Sr9Lu3ScGa2O18 (space group P-3) was studied in r²SCAN, where its calculated band gap equals 4.21 eV.
Ge7Si3O20 (space group Cmmm) was studied in r²SCAN, where its formation energy equals -2.12 eV per atom.
Within r2SCAN+U, a neutral Ni vacancy in Mg6NiFeO8 (space group I4/mmm) is found to have a change of the net moment by a vacancy of 4 μB.
AgMgInS3 (space group Cc) was studied in HSEsol, where its volume equals 23.4 Å³ per atom.
Within r²SCAN, a (011)-oriented surface of Pt3GaGe5 (space group Pmn21) is found to have a surface energy of 0.95 J/m².
Within r²SCAN, MnGa2 (space group P-1) is found to have a formation energy of -0.10 eV per atom.
RhSbS (space group P213) was studied in r2SCAN+rVV10, where its shear modulus equals 83 GPa and its Young's modulus equals 207 GPa.
A (120)-oriented surface of Ga2Al2GeSb2Te (space group P21212) was studied in r2SCAN+rVV10, where its surface energy equals 0.76 J/m².